| Compound | Space group | Case | Functional | Remark | Result |
|---|---|---|---|---|---|
| β-Si3N4 | P63/m | C on N's site next to a vacancy of N, charge +1, spin 1/2, on the N site with 3 Si at a mean 1.74 Å and the N site with 3 Si at a mean 1.74 Å, about C1 symmetry, nucleus: Si with 4 N at 1.72 to 1.75 Å, 4.47 Å from the atom with the most spin | PBEsol on HSE06 geometries | this charge is never the stable one | N↑ − N↓ in the atom's Voronoi cell 0.003 electrons |
| monoclinic zirconia | P2₁/c | Zr self-interstitial, charge -1, spin 1/2, about C1 symmetry, nucleus: O with 4 Zr at 2.14 to 2.26 Å, 2.15 Å from the atom with the most spin | r2SCAN on HSE06 geometries | - | N↑ − N↓ in the atom's Voronoi cell 0.016 electrons |
| Si₂N₂O (disilicon dinitride oxide) | Cmc2₁ | antisite O on the N sublattice next to the N vacancy, charge -1, spin 1/2, about C1 symmetry, nucleus: Si with 1 O at 1.64 Å and 3 N at 1.69 to 1.75 Å, 3.31 Å from the atom with the most spin | DD-PBE0 on HSE06 geometries | - | N↑ − N↓ in the atom's Voronoi cell 0.020 electrons |
| zinc-blende gallium arsenide | - | As self-interstitial, charge 0, spin 1/2, about Cs symmetry, nucleus: Ga with 4 As at 2.44 to 2.46 Å, 5.6 Å from the atom with the most spin, mean of 2 alike | HSE | - | N↑ − N↓ in the atom's Voronoi cell 0.014 electrons; site-projected net spin of s character (PAW sphere) 0.002 electrons; net p-electron spin within the atom's projector augmented-wave sphere 0.009 electrons; d-orbital spin population in the atom's PAW sphere 0.001 electrons |
| diamond-cubic germanium | Fd3̄m | divacancy, at the measured lattice, charge -3, spin 1/2, about C1 symmetry, nucleus: Ge with 3 Ge at 2.49 to 2.53 Å, 4.28 Å from the atom with the most spin | r2SCAN on HSE06 geometries | probably depends on the cell's size; sensitive to the k-mesh | N↑ − N↓ in the atom's Voronoi cell 0.019 electrons |
| α-Al2O3 | R-3c | N on O's site next to N on O's site, charge +1, spin 1/2, about C1 symmetry, nucleus: Al with 4 O at 1.76 to 2.22 Å and 2 N at 1.86 to 2.05 Å, 2.05 Å from the atom with the most spin | r2SCAN on HSE06 geometries | - | N↑ − N↓ in the atom's Voronoi cell 0.022 electrons |
| α-quartz SiO2 | P3221 | Pt on Si's site, charge +1, spin 1/2, about C2 symmetry, nucleus: Si with 4 O at 1.59 to 1.68 Å, 3.13 Å from the atom with the most spin, mean of 2 alike | PBEsol on HSE06 geometries | the ground state is unsure | N↑ − N↓ in the atom's Voronoi cell 0.001 electrons |
| diamond cubic silicon | Fd3̄m | Ge substitutional next to the Si self-interstitial, charge +1, spin 1/2, about Cs symmetry, nucleus: Ge with 4 Si at 2.39 to 2.43 Å, part of the defect, 3.09 Å from the atom with the most spin | r2SCAN on HSE06 geometries | this charge is never the stable one | N↑ − N↓ in the atom's Voronoi cell 0.014 electrons |